{"compound": "A-type Lu2O3", "space_group": "P-3m1", "method": "HSE06@PBE", "calculated minimum direct energy gap [eV]": 5.826, "experiment": "Lu2O3 (cubic, Ia-3): band gap 5.8 eV"}
{"compound": "VTaC2", "space_group": "R-3m", "system": "(10-10) slab, 3.5 Å slab", "method": "rev-vdW-DF2", "workfunction [eV]": 4.2}
{"compound": "WP2", "space_group": "Cmc21", "system": "(010) surface, 5.6 Å film", "method": "GGA-PBE", "workfunction [eV]": 5.0}
{"compound": "BiSbS2I2", "space_group": "Pmn21", "method": "r²SCAN+D3(BJ)", "average electron effective mass [m0]": 0.38}
{"compound": "HfZrN2", "space_group": "P-6m2", "method": "GGA-PBE", "remark": "doubtful", "mean Fermi speed [10⁵ m/s]": 4.746}
{"compound": "InGa3Se3S", "space_group": "P3m1", "system": "neutral Se monovacancy (V_{Se}) (site 1 of 3), 32-atom cell, chemical potentials of the pure elements", "method": "PBE+D3(BJ)", "formation enthalpy [eV]": 1.7}
{"compound": "MgZnO2", "space_group": "P3m1", "system": "neutral Zn monovacancy (V_{Zn}), 36 atoms/cell", "method": "GGA-PBEsol", "average outward displacement of the defect's nearest neighbors [Å]": 0.285, "maximum host-atom displacement Δr_max [Å]": 0.610}
{"compound": "Ba2AlTaO6", "space_group": "P4/mmm", "system": "neutral Ta vacancy, 40-atom cell", "method": "DFT-LDA", "total magnetic moment per cell [μB]": 5, "maximum site-projected spin moment [μB]": 0.552}
{"compound": "Cd3S2Se", "space_group": "P-3m1", "method": "DFT-LDA", "DOS near EF (about ±0.4 eV) [states/eV per atom]": 0.278}
{"compound": "C15 CaNi2", "space_group": "Fd-3m", "method": "r²SCAN+rVV10", "DOS near EF (about ±0.4 eV) [states/eV per atom]": 0.750}
{"compound": "CsCl-type MgAg", "system": "(110) slab, 11.6 Å slab", "method": "GGA-PBEsol", "workfunction [eV]": 4.2}
{"compound": "orthorhombic CaSnO3", "method": "DFT-LDA", "calculated minimum direct energy gap [eV]": 2.194}
{"compound": "In4AlP5", "space_group": "Cm", "system": "Pb substituting for In (site 2 of 4), 1 in 12", "method": "GGA-PBEsol", "lattice constant a [Å]": 7.130, "unit-cell parameter b [Å]": 4.112, "cell parameter along the c axis [Å]": 17.04, "doped-site bond distance d_avg, averaged over the 4 nearest neighbours [Å]": 2.680, "relative change in mean atomic volume [%]": 1.621}
{"compound": "CsCl-type RhAl", "method": "PW91", "remark": "doubtful", "DOS near EF (about ±0.4 eV) [states/eV per atom]": 0.305}
{"compound": "PtCuSn2", "space_group": "P-3m1", "method": "DFT-LDA", "remark": "without LO-TO splitting", "highest-frequency Γ mode without LO–TO splitting [cm-1]": 228}
{"compound": "CdGeN2", "space_group": "P3m1", "system": "C substituting for N (next to 1 Ge), 25% C", "method": "PBE+rVV10L", "DOS near EF (about ±0.4 eV) [states/eV per atom]": 0.222}
{"compound": "Ge5S2Te3", "space_group": "Cm", "method": "HSE06@PBE", "calculated E_gap [eV]": 0.7}
{"compound": "Nb2RuPt", "space_group": "P4/mmm", "system": "(110) slab, 4.0 Å slab", "method": "PET-OMat-S (machine-learned potential)", "surface formation energy [J/m^2]": 2.2}
{"compound": "CSi3", "space_group": "R3m", "system": "(11-20) slab, 5.0 Å slab", "method": "GGA-PBE", "calculated E_gap [eV]": 0.0}
{"compound": "W2SSe3", "space_group": "P2/m", "system": "ultrathin sheet, 1 layer thick", "method": "HSE06@PBE", "calculated E_gap [eV]": 2.2}
{"compound": "δ′-NbN", "system": "(10-10) slab, 10.3 Å slab", "method": "DFT-LDA", "workfunction [eV]": 3.3, "experiment": "NbN (phase not stated): work function 3.92 eV"}
{"compound": "HfTiN2Br2", "space_group": "P21/m", "method": "PBE+D3(BJ)", "E_form [eV/atom]": -1.6}
{"compound": "In2TeS", "space_group": "Pmn21", "system": "(100) slab, 8.4 Å slab", "method": "GGA-PBEsol", "CBM depth below vacuum [eV]": 4.4}
{"compound": "rhombohedral BiFeO3", "space_group": "R3c", "system": "Co substituting for Fe, 1 in 6", "method": "vdW-DF-cx", "remark": "doubtful: it includes the strain energy of another functional's geometry", "substitution energy E_sub [eV]": 1.2}
{"compound": "InGa3O6", "space_group": "R3", "method": "GGA-PBEsol", "mass density [g/cm^3]": 6.706, "mean nearest-neighbor separation [Å]": 1.955, "lattice constant a [Å]": 5.130, "cell parameter along the c axis [Å]": 13.69, "average distance from Ga to its 6 nearest neighbors [Å]": 2.014}
{"compound": "Hf3ZrO8", "space_group": "I-42m", "system": "neutral O monovacancy (V_{O}) (next to 1 Hf and 1 Zr), 24-atom cell, chemical potentials of the pure elements", "method": "GGA-PBE", "formation enthalpy [eV]": 6.0}
{"compound": "Sn2Ge2Te3Se", "space_group": "Cm", "method": "MACE-MPA-0 (machine-learned potential)", "atomic volume [Å³ per atom]": 30}
{"compound": "FeCoPt2", "space_group": "Pmmm", "system": "(110) slab, 4.3 Å slab", "method": "BLYP", "calculated E_gap [eV]": 0.0}
{"compound": "Al4Sb3As", "space_group": "P-43m", "system": "Zn substituting for Al, 1 in 16", "method": "GGA-PBEsol", "remark": "doubtful", "substitution energy E_sub [eV]": 0.6}
{"compound": "TiNbCu2", "space_group": "P2/m", "system": "(100) slab, 9.6 Å slab", "method": "GGA-PBEsol", "DOS near EF (about ±0.2 eV) [states/eV per atom]": 1.083}
{"compound": "Ba2SrTi3O9", "space_group": "Amm2", "method": "GGA-PBEsol", "lattice constant a [Å]": 3.940, "unit-cell parameter b [Å]": 5.626, "cell parameter along the c axis [Å]": 16.90}
{"compound": "LaIrSi-type BaPtAs", "system": "(001) slab, 10.1 Å slab", "method": "GGA-PBEsol", "calculated E_gap [eV]": 0.0}